We ran r2SCAN+rVV10 with HSE06 band edges on Pm-3m HoHg(100) on Pnma Bi2S3(100) (remark: this method failed a lab check: a barrier's change between two metals on one substrate; 4f levels left out) and found that its p-type SBH is 1.86 eV.
We ran r2SCAN meta-GGA on the ZrOs₂/6H-SiC(000-1) interface and found that its interface energy per unit area is 1.05 J/m2.
We ran r2SCAN+rVV10 with HSE06 band edges on Pm-3n Nb3Pt(111) on P-3m1 CaMg2As2(0001) (remark: this method failed a lab check: a barrier's change between two metals on one substrate) and found that its n-type SBH is 1.00 eV and its p-type SBH is 0.84 eV.
When crystalline Ir₃Au on an amorphous ZrO₂ substrate, interfacial oxygen 4.5 nm⁻² is calculated with r2SCAN meta-GGA (remark: a learned potential made the glass; this method failed its lab check), the effective work function (EWF) is 5.600 eV.
When Cu(001) on Li2SiO3(100) (lithium metasilicate structure) is calculated with r2SCAN+rVV10, the interlayer distance at the interface is 2.23 angstrom.
We ran r2SCAN meta-GGA on crystalline TaN on an amorphous ZrO₂ substrate (remark: a learned potential made the glass) and found that its work function of the separated electrode is 4.876 eV and its ideal work of separation with unrelaxed surfaces is 1.493 J/m2.
When the InP/Cd₀.₃₁₂₅Mg₀.₆₈₇₅S₀.₁₂₅Se₀.₈₇₅ heterojunction, pseudomorphic on InP(110) is calculated with HSE06 with spin–orbit coupling, the valence band lineup (InP measured from Cd₀.₃₁₂₅Mg₀.₆₈₇₅S₀.₁₂₅Se₀.₈₇₅) is 1.024 eV, the calculated band gap Eg of InP is 1.384 eV and the calculated band gap Eg of Cd₀.₃₁₂₅Mg₀.₆₈₇₅S₀.₁₂₅Se₀.₈₇₅ is 2.750 eV.
When B substituting for Ge at the Al(001)/Ge(001) interface (1.55×10¹⁴ per cm²) is calculated with HSE06 hybrid DFT (remark: an idealized interface; the same calculation in r2SCAN failed its lab check), the electron Schottky barrier height is 0.66 eV and the hole barrier height is 0.09 eV.